Calculated properties

formula, space group, method, remark, largest atomic moment [μB], magnetisation [T], lead of parallel spins over the best other order [meV per magnetic atom]
K2Fe3U2O10, P1, r2SCAN+U, the magnetic order is undecided, 3.70, 0.00, -59